(001) orthorhombic Au<sub>3</sub>CuIn surface (space group Pmmn), 15.6-Å-thick slab by HISS → near-Fermi-level density of states (DOS, window half-width ≈ 0.2 eV) 0.334 states/eV per atom
VMo3 (space group Fm-3m), (110) surface, 6.5 Å film by hybrid DFT (HSE06) (remark: doubtful) → near-Fermi-level density of states (DOS, window half-width ≈ 0.2 eV) 0.839 states/eV per atom
TaPd<sub>2</sub>, (001) film, about 12 Å thick, with nickel in place of the outermost palladium by TM → near-Fermi-level density of states (DOS, window half-width ≈ 0.2 eV) 0.785 states/eV per atom
(010) orthorhombic V<sub>3</sub>Cu surface (space group Cmmm), 9.7-Å-thick slab by hybrid DFT (HSE06) → near-Fermi-level density of states (DOS, window half-width ≈ 0.2 eV) 0.656 states/eV per atom